CaLaCoNi (space group Amm2, no. 38) | PET-OMat-S (machine-learned potential) | formation energy per atom: -0.1 eV atom⁻¹